Computed values

formula & space group & case & experiment & theory & remark & net magnetic moment μ [μ_B/atom] \\
\hline
Fe$_{3}$Se$_{4}$ & C2/m, #12 & alternating spin-up and spin-down (010) planes & Fe3Se4 (ordered NiAs type, C2/m): saturation moment per atom 0.0986 μB & DFT (PBEsol) & doubtful & 0.00 \\
MnCoTi$_{2}$O$_{6}$ & R3, #146 & - & - & DFT (PBEsol) & - & 0.20 \\
RuFe & Cmmm & - & - & DFT (r2SCAN) & - & 2.05 \\
Mn3Ni6InGa2 & P-3m1 & +1.2% biaxial strain in the (0001) plane & - & DFT (PBE) & - & 1.03 \\
WV$_{3}$O$_{8}$ & C2/m, #12 & - & - & DFT (r2SCAN) & - & 0.42 \\
CrFeP$_{2}$O$_{8}$ & P2$_{1}$/m, #11 & - & - & PBE+U & - & 0.17 \\
strontium copper tellurate & I4/mmm & on the lattice of Ba2CuTeO6 & - & r²SCAN+rVV10 & - & 0.10 \\
CrNbO$_{4}$ & Cmmm, #65 & spin-polarized, FM & - & PBEsol+U & - & 0.50 \\
Gd$_{2}$AsO$_{2}$ & I4/mmm, #139 & - & - & LAK & - & 2.80 \\
La$_{5}$Ni$_{6}$Al$_{9}$ & R$\bar{3}$m, #166 & - & - & DFT (PBE) & - & 0.00 \\
VSnS$_{2}$Se$_{2}$ & P3m1, #156 & +1.6% equibiaxial strain in (0001) & - & LDA (VWN) & - & 0.18 \\
V2SbO5 & I41/amd & - & - & DFT (r2SCAN) & - & 0.54 \\
VSbS$_{3}$ & P3m1, #156 & - & - & DFT (LDA) & - & 0.40 \\
FeZnPBr & Pm, #6 & - & - & DFT (PBE) & - & 0.00 \\
Li2GaVO4 & C2/m & on the lattice of Li2GaAlO4 & - & DFT (PBEsol) & - & 0.25 \\
antifluorite K$_{2}$ReBr$_{6}$ & - & +1% equibiaxial strain in (111) & - & HSE06@PBE & not the ground state & 0.33 \\
grattarolaite (Fe$_{3}$PO$_{7}$) & - & - & - & DFT (LDA) & not the ground state & 1.36 \\
RbCu2FeO3 & Pnma & - & - & PBE+U & - & 0.47 \\
TiMoCo$_{4}$ & R$\bar{3}$m, #166 & - & - & WC & - & 0.38 \\
FePt$_{2}$Ni$_{9}$ & P4/mmm, #123 & uniaxial [001] strain of -2% & - & DFT (PBE) & - & 0.79 \\
TaMnB$_{4}$ & R3m, #160 & +1% equibiaxial strain in (0001) & - & DFT (PBE) & - & 0.24 \\
MnPtNi$_{2}$ & Pmmm, #47 & - & - & DFT (PBE) & - & 1.22 \\
WMo$_{2}$ReTe$_{8}$ & - & two-dimensional crystal & - & DFT (PBEsol) & - & 0.05 \\
Pb$_{2}$FeTaO$_{6}$ & P4/mmm, #123 & - & - & hybrid DFT (HSE06) & not the ground state & 0.50 \\
Ni$_{3}$Al & P4/mmm, #123 & fixed Cu$_{3}$Al cell & unstrained Ni3Al (L12, Pm-3m): saturation moment per atom 0.0575 μB & DFT (PBEsol) & - & 0.18 \\
VSeNbO$_{6}$ & Ima2, #46 & - & - & PBE+U & - & 0.00 \\
Co$_{3}$Fe & Pm$\bar{3}$m, #221 & - & - & DFT (PBE) & - & 1.87 \\
PrN & Fm$\bar{3}$m, #225 & +0.5% equibiaxial strain in (001) & - & DFT (LDA) & - & 0.88 \\
TaNb$_{3}$Co$_{8}$ & P3m1, #156 & spin-polarized, FM & - & DFT (LDA) & doubtful & 0.11 \\
HfCoSi & F-43m & - & - & MS2 & - & 0.33 \\
Cs$_{2}$InFeF$_{6}$ & Fm$\bar{3}$m, #225 & - & - & PBE+U & - & 0.00 \\
TiCo$_{2}$Ni & P4/mmm, #123 & +1.6% equibiaxial strain in (100) & - & DFT (PBEsol) & - & 0.42 \\